Simulation summary

Calculations on tetragonal CuHfGeSi [P4/nmm, no. 129] with HSEsol yield a softest optical mode frequency at q = 0 (negative if unstable) of 104.5 cm⁻¹. Calculations on orthorhombic Y4AsBiSb2 [Cmmm, no. 65] (-2.4% (001) biaxial strain) with GGA-PBEsol yield a softest optical mode frequency at q = 0 (negative if unstable) of 63.95 cm⁻¹. With GGA-PBEsol, we obtain for rhombohedral Hg3Na2KSbP [R3m, no. 160] a softest optical mode frequency at q = 0 (negative if unstable) of -37.33 cm⁻¹. Calculations on GaAl2N3 [Imm2] (at 9 GPa) with GGA-PBEsol yield a softest optical mode frequency at q = 0 (negative if unstable) of 210.3 cm⁻¹, a lattice thermal conductivity (κxx + κyy + κzz)/3 at room temperature of 130.7 W m-1 K-1 and a lattice thermal conductivity (κxx + κyy + κzz)/3 at room temperature with one isotope per element of 138.1 W m-1 K-1. With r²SCAN, we obtain for trigonal GaLiRbCsH6 [P3m1, no. 156] a softest optical mode frequency at q = 0 (negative if unstable) of 56.50 cm⁻¹, an orientationally averaged electronic relative permittivity εr,∞ of 3.356 and a mean long-wavelength refractive index of 1.832. With r2SCAN+D3(BJ), we obtain for monoclinic ZrHf2SSe5 [Cm, no. 8] (-1% (001) biaxial strain) a softest optical mode frequency at q = 0 (negative if unstable) of 58.20 cm⁻¹. Calculations on rhombohedral cadmium carbodiimide [R-3m, no. 166] with r2SCAN+D3(BJ)-ATM yield a softest optical mode frequency at q = 0 (negative if unstable) of 199.4 cm⁻¹, an orientationally averaged electronic relative permittivity εr,∞ of 4.150, a mean long-wavelength refractive index of 2.037 and a birefringence Δn (ne − no) of 0.651. Calculations on cubic magnesium zinc germanide (MgZnGe) [F-43m, no. 216] with GAM yield a softest optical mode frequency at q = 0 (negative if unstable) of 147.6 cm⁻¹. With HISS, we obtain for trigonal rubidium tellurite [P321, no. 150] (+1.5% (0001) biaxial strain) a softest optical mode frequency at q = 0 (negative if unstable) of 54.55 cm⁻¹. With MACE-MPA-0 (machine-learned potential), we obtain for Fe3InSn2 [P6/mmm] (remark: not the ground state) a softest optical mode frequency at q = 0 (negative if unstable) of 51.73 cm⁻¹. With SevenNet-0 (machine-learned potential), we obtain for Ga5P3Sb2 [R3m] (+1.6% uniaxial strain along [11-20]) a softest optical mode frequency at q = 0 (negative if unstable) of 26.30 cm⁻¹. Calculations on Sr2ZnO2Br2 [C2/m] (+0.5% biaxial strain in the (100) plane) with r²SCAN yield a softest optical mode frequency at q = 0 (negative if unstable) of 60.09 cm⁻¹, an orientationally averaged electronic relative permittivity εr,∞ of 3.487 and a mean long-wavelength refractive index of 1.867. With rVV10, we obtain for monoclinic C2BiO3 [C2/m, no. 12] (-0.8% (100) biaxial strain) a softest optical mode frequency at q = 0 (negative if unstable) of 44.34 cm⁻¹. With HSE06, we obtain for cubic Ta-W-Rh compound Ta2WRh [Fm-3m, no. 225] a softest optical mode frequency at q = 0 (negative if unstable) of 147.4 cm⁻¹. Calculations on TaGaSeCl4 [C2] (-3% uniaxial strain along [100], other dimensions held) with rVV10 yield a softest optical mode frequency at q = 0 (negative if unstable) of 31.22 cm⁻¹. Calculations on orthorhombic AgCuY2Sr2Se6 [Amm2, no. 38] with HSE06 yield a softest optical mode frequency at q = 0 (negative if unstable) of 43.56 cm⁻¹. Calculations on Ta4Mo [R-3m] with HISS yield a softest optical mode frequency at q = 0 (negative if unstable) of 119.7 cm⁻¹. With HSE06, we obtain for K3AuO2 [Ibam] (on the lattice of K3AgO2) a softest optical mode frequency at q = 0 (negative if unstable) of 40.75 cm⁻¹. With GGA-PBEsol, we obtain for tetragonal potassium actinium lead selenide (KAcPb2Se4) [I4/mmm, no. 139] a softest optical mode frequency at q = 0 (negative if unstable) of -27.45 cm⁻¹. With GGA-PBEsol, we obtain for hexagonal magnesium silver antimonide [P63mc, no. 186] a softest optical mode frequency at q = 0 (negative if unstable) of 48.02 cm⁻¹. With SevenNet-l3i5 (machine-learned potential), we obtain for rhombohedral La2PTe [R-3m, no. 166] a softest optical mode frequency at q = 0 (negative if unstable) of 85.21 cm⁻¹. Calculations on monoclinic HgCd2STe2 [Cm, no. 8] with PET-OMAD-S (machine-learned potential) yield a softest optical mode frequency at q = 0 (negative if unstable) of 22.74 cm⁻¹, a lattice thermal conductivity (κxx + κyy + κzz)/3 at room temperature of 1.174 W m-1 K-1 and a lattice thermal conductivity (κxx + κyy + κzz)/3 at room temperature with one isotope per element of 1.179 W m-1 K-1. Calculations on triclinic tungsten sulfide tetrachloride [P-1, no. 2] (under an applied pressure of 1.5 GPa) with HSE06+D3(BJ) yield a softest optical mode frequency at q = 0 (negative if unstable) of 55.58 cm⁻¹. With MACE-MPA-0 (machine-learned potential), we obtain for tetragonal strontium hafnium antimonide (SrHfSb) [I4/mmm, no. 139] a softest optical mode frequency at q = 0 (negative if unstable) of 73.62 cm⁻¹. With PET-OMat-S (machine-learned potential), we obtain for R-niobia ([001] axis strained uniaxially by -3%) a softest optical mode frequency at q = 0 (negative if unstable) of 74.83 cm⁻¹. With GGA-PBEsol, we obtain for tetragonal Zr-Ir-Cu-Zn compound ZrIrCuZn [I-4m2, no. 119] a softest optical mode frequency at q = 0 (negative if unstable) of 126.0 cm⁻¹. Calculations on cubic Co-Al compound Co3Al [Fm-3m, no. 225] with GGA-PBEsol yield a softest optical mode frequency at q = 0 (negative if unstable) of 241.0 cm⁻¹. With GGA-PBEsol, we obtain for YFe2GeSi [I4mm] (+1.5% biaxial strain in the (001) plane, other dimensions held) a softest optical mode frequency at q = 0 (negative if unstable) of 137.1 cm⁻¹. Calculations on Heusler TiCo2Al [Fm-3m] with SevenNet-0 (machine-learned potential) yield a softest optical mode frequency at q = 0 (negative if unstable) of 116.7 cm⁻¹. Calculations on tetragonal Pd-Ni-Sn compound PdNiSn [P42/mmc, no. 131] with GGA-PBEsol yield a softest optical mode frequency at q = 0 (negative if unstable) of -42.78 cm⁻¹. Calculations on SrCuAgGeS3Se [P1] (at 4 GPa) with HSE06 (remark: doubtful: this method may have relaxed the cell to another structure than the given one) yield a softest optical mode frequency at q = 0 (negative if unstable) of 21.29 cm⁻¹. Calculations on tetragonal Ta-Mo compound Ta4Mo3 [I4/mmm, no. 139] with r²SCAN yield a softest optical mode frequency at q = 0 (negative if unstable) of 45.33 cm⁻¹.